First-principles data

Calculations on LaScNi2Sn2 (space group P-3m1, No. 164) (pressurized to 2 GPa) with HISS yield a lowest zone-centre optic mode frequency (negative when imaginary) of 97.90 cm⁻¹. Calculations on Na2CaSnSTe3 (space group Cm, No. 8) ((100)-plane biaxial strain: +1%) with r²SCAN yield a lowest zone-centre optic mode frequency (negative when imaginary) of 32.48 cm⁻¹, a mean high-frequency relative permittivity of 4.510 and a long-wavelength refractive index n∞ averaged over polarisation directions of 2.124. Calculations on RbSr2TaO5 (space group Immm, No. 71) with r²SCAN yield a lowest zone-centre optic mode frequency (negative when imaginary) of 77.12 cm⁻¹, a directionally averaged lattice thermal conductivity κL at 300 K of 4.414 W/m-K and an average κL at 300 K (isotopically pure) of 4.427 W/m-K. With r²SCAN, we obtain for KCoO2 (space group P4/nmm, No. 129) (remark: not the ground state; doubtful: two programs disagree under PBEsol) a lowest zone-centre optic mode frequency (negative when imaginary) of 100.7 cm⁻¹. Calculations on InAl2GaBAs5 (space group Cm, No. 8) (biaxially strained by +3% in the (001) plane, cell otherwise fixed) with r²SCAN yield a lowest zone-centre optic mode frequency (negative when imaginary) of 60.11 cm⁻¹. With DFT-LDA, we obtain for Pb2CdSe2Te (space group P3m1, No. 156) a lowest zone-centre optic mode frequency (negative when imaginary) of 50.07 cm⁻¹. Calculations on Ga2InAsSb2 (space group Imm2, No. 44) with N12 yield a lowest zone-centre optic mode frequency (negative when imaginary) of 45.61 cm⁻¹. With HSE, we obtain for BaGeP2S8 (space group C2/m, No. 12) a lowest zone-centre optic mode frequency (negative when imaginary) of -49.59 cm⁻¹. With GGA-PBEsol, we obtain for NaInO2 (space group R3m, No. 160) a lowest zone-centre optic mode frequency (negative when imaginary) of 112.7 cm⁻¹, a directionally averaged lattice thermal conductivity κL at 300 K of 9.434 W/m-K, a phonon thermal conductivity perpendicular to the c-axis at 300 K of 11.66 W/m-K and an average κL at 300 K (isotopically pure) of 9.440 W/m-K. Calculations on HgPb3Se3Te (space group R3m, No. 160) (pressurized to 4 GPa) with r²SCAN yield a lowest zone-centre optic mode frequency (negative when imaginary) of 25.19 cm⁻¹. Calculations on ordered Hf0.5Ti0.5W3 (space group Cmmm, No. 65) with GGA-PBEsol yield a lowest zone-centre optic mode frequency (negative when imaginary) of 129.0 cm⁻¹, an electron-phonon mass enhancement parameter λ of 0.396 and an electron mean free path at 300 K of 9.089 nm. Calculations on BaAuInGe2 (space group I-4m2, No. 119) with GGA-PBEsol yield a lowest zone-centre optic mode frequency (negative when imaginary) of -36.31 cm⁻¹. With optB88-vdW, we obtain for Ruddlesden-Popper Ba2SnO4 a lowest zone-centre optic mode frequency (negative when imaginary) of 88.97 cm⁻¹. Calculations on In3Al3Sb2As4 (space group P3m1, No. 156) with SG4 yield a lowest zone-centre optic mode frequency (negative when imaginary) of 27.05 cm⁻¹. With GGA-PBEsol, we obtain for HgZn3Se2Te2 (space group R3m, No. 160) (under uniaxial strain of +2% in the [1-100] direction, other dimensions fixed) a lowest zone-centre optic mode frequency (negative when imaginary) of 21.27 cm⁻¹. Calculations on LaBiRuAlO6 (space group R3) (at 12 GPa) with GGA-PBEsol yield a lowest zone-centre optic mode frequency (negative when imaginary) of 117.0 cm⁻¹. With AM05, we obtain for In4P2AsSb (space group P3m1) a lowest zone-centre optic mode frequency (negative when imaginary) of 28.42 cm⁻¹. With r2SCAN+D3(BJ)-ATM, we obtain for ScNbO4 (space group P21/c, No. 14) a lowest zone-centre optic mode frequency (negative when imaginary) of -94.36 cm⁻¹, a mean high-frequency relative permittivity of 5.315 and a long-wavelength refractive index n∞ averaged over polarisation directions of 2.305. Calculations on ordered MgSe0.5Te0.5 (space group I-42d, No. 122) ((001)-plane biaxial strain: +2.4%) with GGA-PBEsol yield a lowest zone-centre optic mode frequency (negative when imaginary) of 62.43 cm⁻¹, a mean high-frequency relative permittivity of 5.299, a long-wavelength refractive index n∞ averaged over polarisation directions of 2.302 and a refractive index difference ne − no of -0.009. Calculations on YScN2 (space group Pmmn) (+0.75% biaxial strain in the (001) plane) with r²SCAN yield a lowest zone-centre optic mode frequency (negative when imaginary) of 102.1 cm⁻¹. With GGA-PBEsol, we obtain for Hf2Au3Cu (space group P4mm, No. 99) a lowest zone-centre optic mode frequency (negative when imaginary) of 55.97 cm⁻¹, a phonon-limited in-plane resistivity ρab at 300 K of 56.21 uOhm cm, a phonon-limited electrical resistivity ρc at 300 K of 97.62 uOhm cm, an electron-phonon mass enhancement parameter λ of 0.314 and an electron mean free path at 300 K of 5.046 nm. Calculations on Si3CSn2 (space group Imm2) (-1.5% biaxial strain in the (100) plane) with PET-OMAD-S (machine-learned potential) yield a lowest zone-centre optic mode frequency (negative when imaginary) of 51.01 cm⁻¹. With Stillinger-Weber (force field), we obtain for CdHgZn6Te8 (space group P3m1) a lowest zone-centre optic mode frequency (negative when imaginary) of 18.37 cm⁻¹. With GGA-PBEsol, we obtain for Ti3NbN4 (space group Pmm2) a lowest zone-centre optic mode frequency (negative when imaginary) of 204.7 cm⁻¹. With GGA-PBEsol, we obtain for Na3BiS4 (space group I-42m) (on the lattice of Ag3BiS4) a lowest zone-centre optic mode frequency (negative when imaginary) of -69.13 cm⁻¹. Calculations on Ti4AgSiN2 (space group P-6m2, No. 187) with GGA-PBEsol yield a lowest zone-centre optic mode frequency (negative when imaginary) of 86.43 cm⁻¹, a phonon-limited in-plane resistivity ρab at 300 K of 21.36 uOhm cm, a phonon-limited electrical resistivity ρc at 300 K of 79.35 uOhm cm, an electron-phonon mass enhancement parameter λ of 0.312 and an electron mean free path at 300 K of 6.559 nm. With HSE, we obtain for Ce2N2Se (space group P-3m1) (-3% biaxial strain in the (0001) plane) a lowest zone-centre optic mode frequency (negative when imaginary) of 120.2 cm⁻¹. With r²SCAN, we obtain for ordered Cd0.2Hg0.8Te (space group I-4m2, No. 119) a lowest zone-centre optic mode frequency (negative when imaginary) of 16.44 cm⁻¹. With HSE, we obtain for open-framework Si (Si24) (space group Cmcm) (+0.5% biaxial strain in the (010) plane) a lowest zone-centre optic mode frequency (negative when imaginary) of 62.51 cm⁻¹. With GGA-PBEsol, we obtain for ZrMnZn4 (space group F-43m) a lowest zone-centre optic mode frequency (negative when imaginary) of 94.97 cm⁻¹. With r²SCAN, we obtain for Sr2CaBN3 (space group P4/mmm, No. 123) (remark: doubtful: two programs disagree under PBEsol) a lowest zone-centre optic mode frequency (negative when imaginary) of 73.22 cm⁻¹. With GGA-PBEsol, we obtain for Na2La4Ta2S11O (space group P1, No. 1) (pressurized to 4.5 GPa) a lowest zone-centre optic mode frequency (negative when imaginary) of 45.78 cm⁻¹.